Simulation summary

[GGA-PBEsol] alpha-cristobalite SiO₂ (101) surface carrying 4.9 × 10¹⁴ single silanols/cm², band of the Si-O stretch of OH bonded to Si (mixed with the bend of OH bonded to Si; motion of the slab's own bonds; the lower in wavenumber of 2 such; one mode per cell) at the reacting site before the step Zr-O-H* + Hf(NMe2)4 → Zr-O-Hf(NMe2)3* + HNMe2 (earlier: ZrCl4 binds at O-H and loses Cl as HCl, then H2O replaces the grafted group's Cl with OH, releasing HCl (three times)), 1.6 nm² per periodic cell: average length of the stretching bonds = 1.621 angstrom
[GGA-PBEsol] AlN(101̄0), clean surface, band of the Al-N stretch of N bonded to Al and two C (mixed with the symmetric N-C stretch of CH3 bonded to N; one mode per cell) at the reacting site after the step SiMe3(NMe2) → SiMe3* + NMe2*, 0.9 nm² per periodic cell (remark: the product may have lower forms): average length of the stretching bonds = 1.835 angstrom
[GGA-PBEsol] β-Si₃N₄(101̄0) (NH₂: 4.5 nm⁻², NH: 4.5 nm⁻²), band of the Si-N stretch of NH2 bonded to Hf and Si (mixed with the rock of NH2 bonded to Hf and Si; one mode per cell) at the reacting site after the step N-H* + HfCl4 → N-HfCl3* + HCl, 1.3 nm² per periodic cell (remark: the product may have lower forms): average length of the stretching bonds = 1.800 angstrom
[GGA-PBEsol] amorphous InGaZnO₄ surface model (OH coverage = 6.9 nm⁻²), band of the antisymmetric C-H stretch of CH3 bonded to Si (the lower in wavenumber of 2 such; one mode per cell) at the reacting site after the step O-H* + O-SiMe2(NMe2)* → (O)2SiMe2* + HNMe2 (earlier: SiMe2(NMe2)2 binds at O-H and loses NMe2 as HNMe2), 1.2 nm² per periodic cell (remark: one small patch, and a learned potential made the glass; the product may have lower forms): average length of the stretching bonds = 1.107 angstrom
[r2SCAN+rVV10] hydroxylated (1̄11)-oriented monoclinic HfO₂ surface with 2.3 × 10¹⁴ terminal and 2.3 × 10¹⁴ bridging OH per cm², band of the C-C stretch of CH bonded to two C and Hf (the lower in wavenumber of 2 such; 2 modes per cell) at the reacting site after the step O-H* + HfCp2Cl2 → O-Hf(C5H5)2Cl* + HCl, 1.3 nm² per periodic cell (remark: the product may have lower forms): average length of the stretching bonds = 1.415 angstrom, Cartesian force constant of the bonded pair projected onto the bond axis = 29.1 eV/Å²
[r2SCAN+rVV10] H-terminated Si(111) (apart from the reaction site), band of the Ge-Cl stretch of Cl bonded to Ge (one mode per cell) at the reacting site before the step Cl* + H* → HCl(g) (at two neighbouring top atoms (Ge-Cl and Ge-H)), 1.2 nm² per periodic cell: average length of the stretching bonds = 2.202 angstrom, Cartesian force constant of the bonded pair projected onto the bond axis = 10.9 eV/Å²
[GGA-PBEsol] clean (0001) surface of ruthenium, band of the antisymmetric C-H stretch of CH3 bonded to three Ru (2 modes per cell) at the reacting site after the step NMe2* → NMe* + CH3* (earlier: NMe2 is adsorbed alone), 1.0 nm² per periodic cell (remark: the product may have lower forms): average length of the stretching bonds = 1.133 angstrom
[r2SCAN+rVV10] H-terminated Ge(110) (apart from the reaction site), band of the antisymmetric Ge-B stretch of BH2 bonded to two Ge (mixed with the motion of the slab's own bonds; one mode per cell) at the reacting site after the step B2H6(g) → BH3* + BH3(g) (at two bonded surface atoms (bare Ge and bare Ge)), 1.4 nm² per periodic cell (remark: the product may have lower forms): average length of the stretching bonds = 2.276 angstrom, Cartesian force constant of the bonded pair projected onto the bond axis = 4.1 eV/Å², contrib. of named motion to band = 77 %